Calculated properties

| Crystal | System | Theory | Remark | ¹⁴N nuclear quadrupole coupling constant [MHz] | Spin density integrated over the atom's Voronoi cell [electrons] |
|---|---|---|---|---|---|
| β-Si3N4 | substitutional As on the Si site (As_{Si}), charge -2, spin 1/2, about C1 symmetry, nucleus: N with 2 Si at 1.64 Å, 2.46 Å from the atom with the most spin | r2SCAN on HSE06 geometries | this charge is never the stable one | -1.47 | 0.135 |